DFT results

| crystal | system | method | remark | result |
|---|---|---|---|---|
| three-layer MoS2/WS2/WS2 vdW heterostack with MoS2 at the bottom and stacking order AbA-BaB-AcA | sites lettered from the bottom, anions in capitals, strained to a common lattice | LDA | not checked against measurements | interlayer spacing between layers 1 and 2 from the bottom (nearest atomic planes) 2.932 Å; interlayer spacing between layers 2 and 3 from the bottom (nearest atomic planes) 2.944 Å |
| a 5-layer stack of BN in Ab Ca Ac Ca Ac stacking | sites lettered from the bottom, anions in capitals | rev-vdW-DF2 | not checked against measurements | interlayer spacing between layers 1 and 2 from the bottom (nearest atomic planes) 3.268 Å; interlayer spacing between layers 2 and 3 from the bottom (nearest atomic planes) 3.271 Å; interlayer spacing between layers 3 and 4 from the bottom (nearest atomic planes) 3.271 Å; interlayer spacing between layers 4 and 5 from the bottom (nearest atomic planes) 3.284 Å |
| AbA CaC AcA-stacked MoSe2/MoSe2/WSe2 heterotrilayer (bottom layer first) | sites lettered from the bottom, anions in capitals, strained to a common lattice | r2SCAN+rVV10 | not checked against measurements | interlayer spacing between layers 1 and 2 from the bottom (nearest atomic planes) 3.250 Å; interlayer spacing between layers 2 and 3 from the bottom (nearest atomic planes) 3.257 Å |
| van der Waals stack of 5 WS2 sheets in the order AbA, BaB, AcA, BaB, AbA | sites lettered from the bottom, anions in capitals | LDA | not checked against measurements | interlayer spacing between layers 1 and 2 from the bottom (nearest atomic planes) 2.949 Å; interlayer spacing between layers 2 and 3 from the bottom (nearest atomic planes) 2.942 Å; interlayer spacing between layers 3 and 4 from the bottom (nearest atomic planes) 2.942 Å; interlayer spacing between layers 4 and 5 from the bottom (nearest atomic planes) 2.949 Å |
| a 5-layer stack of MoSe2 in AbA CaC AbA CaC AbA stacking | sites lettered from the bottom, anions in capitals | r2SCAN+rVV10 | - | interlayer spacing between layers 1 and 2 from the bottom (nearest atomic planes) 3.253 Å; interlayer spacing between layers 2 and 3 from the bottom (nearest atomic planes) 3.247 Å; interlayer spacing between layers 3 and 4 from the bottom (nearest atomic planes) 3.247 Å; interlayer spacing between layers 4 and 5 from the bottom (nearest atomic planes) 3.253 Å |
| 5-layer stack of WSe2 in AbA BcB CbC BcB CbC stacking | sites lettered from the bottom, anions in capitals | LDA | not checked against measurements | interlayer spacing between layers 1 and 2 from the bottom (nearest atomic planes) 3.082 Å; interlayer spacing between layers 2 and 3 from the bottom (nearest atomic planes) 3.073 Å; interlayer spacing between layers 3 and 4 from the bottom (nearest atomic planes) 3.075 Å; interlayer spacing between layers 4 and 5 from the bottom (nearest atomic planes) 3.067 Å |
| 5-layer stack of GaS in AbbA CaaC AbbA CaaC AbbA stacking | sites lettered from the bottom, anions in capitals | optB86b-vdW | not checked against measurements | interlayer spacing between layers 1 and 2 from the bottom (nearest atomic planes) 3.128 Å; interlayer spacing between layers 2 and 3 from the bottom (nearest atomic planes) 3.128 Å; interlayer spacing between layers 3 and 4 from the bottom (nearest atomic planes) 3.128 Å; interlayer spacing between layers 4 and 5 from the bottom (nearest atomic planes) 3.128 Å |
| 4-layer stack of MoSi2N4 in AbBcBbA BcCaCcB AbBcBbA BcCaCcB stacking | sites lettered from the bottom, anions in capitals | rev-vdW-DF2 | not checked against measurements | interlayer spacing between layers 1 and 2 from the bottom (nearest atomic planes) 2.992 Å; interlayer spacing between layers 2 and 3 from the bottom (nearest atomic planes) 2.990 Å; interlayer spacing between layers 3 and 4 from the bottom (nearest atomic planes) 2.992 Å |
| van der Waals stack of 5 MoS2 sheets in the order AbA, CaC, AcA, CaC, AbA | sites lettered from the bottom, anions in capitals | optB86b-vdW | not checked against measurements | interlayer spacing between layers 1 and 2 from the bottom (nearest atomic planes) 3.039 Å; interlayer spacing between layers 2 and 3 from the bottom (nearest atomic planes) 3.059 Å; interlayer spacing between layers 3 and 4 from the bottom (nearest atomic planes) 3.059 Å; interlayer spacing between layers 4 and 5 from the bottom (nearest atomic planes) 3.039 Å |
| a 4-layer stack of H-MoTe2 in AbA BaB AcA CaC stacking | sites lettered from the bottom, anions in capitals | LDA | not checked against measurements | interlayer spacing between layers 1 and 2 from the bottom (nearest atomic planes) 3.283 Å; interlayer spacing between layers 2 and 3 from the bottom (nearest atomic planes) 3.344 Å; interlayer spacing between layers 3 and 4 from the bottom (nearest atomic planes) 3.282 Å |
| a stack of α-In2Se3 (fourfold side up), α-In2Se3 (fourfold side down) and α-In2Se3 (fourfold side down) (bottom to top) in AcBbA CbBaC AbBcA stacking | sites lettered from the bottom, anions in capitals | r2SCAN+rVV10 | not checked against measurements; rough, as the gap is nearly or fully closed | interlayer spacing between layers 1 and 2 from the bottom (nearest atomic planes) 3.087 Å; interlayer spacing between layers 2 and 3 from the bottom (nearest atomic planes) 3.098 Å |
| 5-layer stack of InSe in AbbA BccB AbbA BccB AbbA stacking | sites lettered from the bottom, anions in capitals | rev-vdW-DF2 | not checked against measurements | interlayer spacing between layers 1 and 2 from the bottom (nearest atomic planes) 3.011 Å; interlayer spacing between layers 2 and 3 from the bottom (nearest atomic planes) 3.007 Å; interlayer spacing between layers 3 and 4 from the bottom (nearest atomic planes) 3.007 Å; interlayer spacing between layers 4 and 5 from the bottom (nearest atomic planes) 3.011 Å |
| 5-layer stack of GaSe in AbbA BccB CaaC AbbA BccB stacking | sites lettered from the bottom, anions in capitals | rev-vdW-DF2 | not checked against measurements | interlayer spacing between layers 1 and 2 from the bottom (nearest atomic planes) 3.219 Å; interlayer spacing between layers 2 and 3 from the bottom (nearest atomic planes) 3.214 Å; interlayer spacing between layers 3 and 4 from the bottom (nearest atomic planes) 3.213 Å; interlayer spacing between layers 4 and 5 from the bottom (nearest atomic planes) 3.219 Å |